DFT results

We ran r²SCAN on a neutral O vacancy (site 6 of 8) in NaV3O8 (P21/m) (48-atom cell) and found that its total spin magnetic moment of the cell is 2 Bohr magnetons and its max. atomic spin moment m_s is 0.706 Bohr magnetons.

When a neutral O vacancy (next to 3 Al and 1 Zn) in ZnCdGaAl3O8 (R3m) (28-atom cell, from the pure elements) is calculated with GGA-PBEsol, the formation energy E_f is 6.00 eV.

When a sheet of SnPS3 (R-3) (2 layers) is calculated with HSE06@PBE, the ionization energy is 6.10 eV.

When Sc5InN6 (C2/m, monoclinic) is calculated with GGA-PBE, the hole conductivity effective mass (directional harmonic mean) is 0.400 m₀, the G_H is 135.2 GPa and the Young's modulus E in the Hill approximation is 328.4 GPa.

We ran rVV10 on Ge4STe2Se (Pm, monoclinic) and found that its volume is 27.0 A^3/atom.

We ran GFN1-xTB (tight binding) on InGa3SbP3 (R3m, rhombohedral) and found that its G_H is 28.50 GPa, its Young's modulus E in the Hill approximation is 75.19 GPa, its highest phonon frequency at q = 0 for the cell used in the calculation is 326.5 cm-1, its mixing energy relative to In4SbP3 and Ga4SbP3 in the P-43m structure is -117.9 meV atom⁻¹, its Poisson's ratio (Voigt–Reuss–Hill average) is 0.319 and its empirically estimated Vickers hardness is 4.304 GPa.

We ran HSE06@PBE on the (111) face of CaCl2 (Fm-3m, cubic) (film thickness 7.6 Å) and found that its calculated bandgap energy is 6.58 eV. In the lab, bulk CaCl2 (Pnnm) shows a band gap of 10.5 eV (single crystal, XPS and quantum yield).

We ran PET-MAD-S 1.6+D3(BJ) (machine-learned potential) on WMoS4 (Pmma) and found that its volume is 17.9 A^3/atom.

We ran r²SCAN on an As_Se center (site 5 of 5) in Pt4SSe7 (Pm, monoclinic) (As doping level: 14.3%) and found that its electronic DOS in a window of about ±0.4 eV centered on the Fermi energy is 0.202 states/eV per atom.

When an As_N⁰ center in B2NAs (P-4m2, tetragonal) (simulation box of 32 atoms) is calculated with GGA-PBE, the average displacement of first-nearest-neighbor atoms away from the defect site is 0.357 Å and the largest displacement magnitude among host-lattice atoms is 0.364 Å.

We ran SevenNet-0 (machine-learned potential) on a V_Si⁰ center (4-fold site) in Ge3Si3N8 (R-3m, rhombohedral) (supercell size: 28 atoms, reference: pure elements) and found that its formation energy E_f is 9.29 eV.

We ran GGA-PBEsol on the (11-20) face of TaSiC2 (R3m, rhombohedral) (film thickness 4.8 Å) and found that its electronic DOS in a window of about ±0.2 eV centered on the Fermi energy is 0.283 states/eV per atom.

When FeCoNi2 (Pmmm, orthorhombic) is calculated with EAM (force field), the lowest optical-branch frequency at the BZ center (negative for an imaginary mode) is 105.4 cm-1.

We ran GGA-PBE on the (001) face of MgC2 (I4/mmm, tetragonal) (film thickness 14.1 Å) and found that its surface energy σ is 1.01 J/m2.

We ran PET-OMat-S (machine-learned potential) on B substituting for Ge (site 9 of 15) in SnGe15 (Cm) (1 in 30) and found that its energy of substitution is 1.03 eV.

We ran GGA-PBEsol on a V_Rb⁰ center in Rb2PbCl6 (Fm-3m, cubic) (simulation box of 36 atoms) (remark: doubtful) and found that its total spin magnetic moment of the cell is 0.990 Bohr magnetons.

We ran HSEsol on the (11-20) face of Cd2SeTe (P3m1, trigonal) (film thickness 4.4 Å) and found that its calculated bandgap energy is 3.04 eV.

We ran r2SCAN+D3(BJ) on ZrSn3S8 (C2/m, monoclinic) and found that its calculated minimum vertical band gap is 1.350 eV.

We ran LDA on InAl3N2P2 (Pm, monoclinic) (remark: doubtful: it includes the strain energy of another functional's geometry) and found that its ΔH_f is -0.73 eV atom⁻¹.

We ran r²SCAN on an atomically thin sheet of NbCoTe2 (P21/c, monoclinic) (2-layer) and found that its electron work function is 4.54 eV.

We ran HSE06@PBE on an atomically thin sheet of Sn3SSe5 (remark: doubtful) and found that its EA is 5.05 eV.

We ran SCAN on Sc2AlInN4 (Cmmm, orthorhombic) and found that its volume is 11.0 A^3/atom.

We ran GLLB-SC on HfSnS4 (Imma, orthorhombic) and found that its calculated minimum vertical band gap is 1.273 eV.

We ran WC on the (111) surface of Al3Ag (Pm-3m) (18.8 Å film) (remark: doubtful) and found that its electronic DOS in a window of about ±0.2 eV centered on the Fermi energy is 0.408 states/eV per atom.

When WReO6 (Pmma, orthorhombic) is calculated with GGA-PBEsol, the electronic DOS in a window of about ±0.4 eV centered on the Fermi energy is 0.143 states/eV per atom.

We ran vdW-DF-cx on the (100) face of AgSi4 (Fmmm, orthorhombic) (film thickness 9.8 Å) and found that its electron work function is 4.48 eV.

When Cd4ZnHgSSe5 (P1, triclinic) is calculated with GGA-PBE, the calculated bandgap energy is 0.38 eV.

When CoNi5Cu2 (Pm, monoclinic) is calculated with PET-OMat-S (machine-learned potential), the G_H is 82.25 GPa, the Young's modulus E in the Hill approximation is 215.2 GPa, the highest phonon frequency at q = 0 for the cell used in the calculation is 292.8 cm-1 and the mixing energy relative to Ni3Cu and Co3Cu in the R-3m structure is 4.627 meV atom⁻¹.

When a V_Sb⁰ center in La2SbBi (R-3m, rhombohedral) (supercell size: 28 atoms, reference: pure elements) is calculated with MACE-MPA-0 (machine-learned potential), the formation energy E_f is 2.85 eV.

We ran rev-vdW-DF2 on NbW2MoSe8 (Pmm2, orthorhombic) and found that its electronic DOS in a window of about ±0.4 eV centered on the Fermi energy is 0.271 states/eV per atom.

When an atomically thin sheet of Bi2Sb2SeTe5 (Pm, monoclinic) (1-layer slab) is calculated with r2SCAN+D3(BJ), the ΔH_f is -0.16 eV atom⁻¹.

We ran GGA-PBEsol on the (100) surface of Ta3Ga2 (P4/mbm) (10.3 Å film) and found that its calculated bandgap energy is 0.00 eV.